First-principles data

[HSE06 on r2SCAN geometries] amorphous In-Zn mixed oxide with a molar In-to-Zn ratio of 5:1, O atom (bonded to 4 In; 2.71 Å from the defect) at an O vacancy holding two H (charge 0; as two H on metals; the missing O was bonded to 3 In; nearest metals In at 1.8 Å, In at 2.2 Å, In at 2.3 Å, In at 3.1 Å and In at 3.3 Å) (remark: such values missed their lab check; a learned potential made the glass; includes a lasting rearrangement of the glass): ¹⁷O quadrupole coupling constant (C_Q) = 2.73 MHz
[LAK + defect scattering theory] HfSi2 (space group Cmcm, #63), Cl on Si's site near Si on Hf's site (remark: not checked against measurements): direction-averaged residual resistivity per atomic percent in the dilute limit = 47.8 μΩ cm per at.%